amorphous SiO$_2$ carrying 2.1 Me3SiO and 2.1 OH per square nanometre, recoil ejection of Si(CH3)3 from the surface, kick along the outward normal to the group Si(CH3)3 as a whole, which has 1 Si-O bond to the surface and whose Si lies 2.09 Å below the highest atom, 1.45 nm² cell at 0 K, one trajectory after a recoil of 11.59 eV by r²SCAN molecular dynamics (remark: a learned potential made the glass) → maximum slab-atom displacement d$_{max}$ as the Si(CH$_3$)$_3$ clears the surface 1.64 Å